Computed values

## orthorhombic NdCoAl4 in No. 51, (101)-oriented surface, NM calculation
r2SCAN meta-GGA results
surface energy: 1.5 J m-2

## Ba5Nb2O9(O2) in C2/c, (111) surface
r2SCAN+rVV10 results
surface energy: 1.0 J m-2

## rhombohedral SrAl2Sb2O7 in No. 155, (0001)-oriented surface
r2SCAN+rVV10 results
remark: may be polar
surface energy: 2.0 J m-2

## ZrAuIn in F-43m, (111) surface
r2SCAN meta-GGA results
remark: may be polar
surface energy: 1.5 J m-2

## triclinic Ba4Ge2Te5Se3 in No. 1, (101)-oriented surface
r2SCAN+rVV10 results
surface energy: 0.4 J m-2

## orthorhombic Ti4GeN2 in No. 63, (131)-oriented surface
GGA-PBEsol results
surface energy: 2.0 J m-2

## triclinic PdTeCl2 in No. 2, (110)-oriented surface
r2SCAN+rVV10 results
surface energy: 0.3 J m-2

## 9R Li in R-3m, (01-15) surface
r2SCAN+rVV10 results
surface energy: 0.5 J m-2

## cubic In3Si23 in No. 223, (100)-oriented surface
r2SCAN meta-GGA results
remark: perhaps lowered by a distortion
surface energy: 0.9 J m-2

## orthorhombic PrGaTe2 in No. 26, (001)-oriented surface
r2SCAN+rVV10 results
surface energy: 0.6 J m-2

## cubic Rh3CdB in No. 221, (110)-oriented surface
r2SCAN meta-GGA results
surface energy: 1.9 J m-2

## tetragonal Li4HgBi3 in No. 123, (110)-oriented surface
r2SCAN+rVV10 results
surface energy: 0.5 J m-2

## monoclinic Y3Ti2N4 in No. 12, (201)-oriented surface
r2SCAN meta-GGA results
surface energy: 1.4 J m-2

## orthorhombic Mn8Ge in No. 69, (001)-oriented surface
r2SCAN meta-GGA results
surface energy: 1.4 J m-2

## orthorhombic KNa2GaO3 in No. 62, (110)-oriented surface
r2SCAN meta-GGA results
surface energy: 0.7 J m-2

## Nb2Cr2C3 in Cmcm, (023) surface
r2SCAN meta-GGA results
surface energy: 2.1 J m-2

## hexagonal Ba2Cd6Sn3 in No. 189, (20-21)-oriented surface
r2SCAN meta-GGA results
surface energy: 0.6 J m-2

## hexagonal Nb2Ni3Ga in No. 194, (0001)-oriented surface
r2SCAN meta-GGA results
surface energy: 2.2 J m-2

## tetragonal hafnium diantimonide in No. 129, (101)-oriented surface
r2SCAN+rVV10 results
surface energy: 0.9 J m-2

## rhombohedral Mg3Fe8Cd in No. 160, (10-11)-oriented surface
r2SCAN meta-GGA results
surface energy: 1.6 J m-2

## orthorhombic Pd2Ge in No. 62, (210)-oriented surface
r2SCAN meta-GGA results
surface energy: 1.3 J m-2

## alpha'-distrontium silicate, (013)-oriented surface
r2SCAN meta-GGA results
surface energy: 1.0 J m-2

## cubic Zn4SeS3 in No. 215, (331)-oriented surface
r2SCAN+rVV10 results
surface energy: 0.8 J m-2

## Nd2Rh2Pd4B in P4/mmm, (103) surface
r2SCAN meta-GGA results
surface energy: 1.8 J m-2